Simulation summary

## PtCoGe (space group P3m1)
SevenNet-l3i5 (machine-learned potential) results
lowest optical phonon at the zone centre (negative if imaginary): 65.17 cm⁻¹

## NaTiIrSn (space group F-43m)
PBEsol results
median energy of the optical transitions: 2.643 eV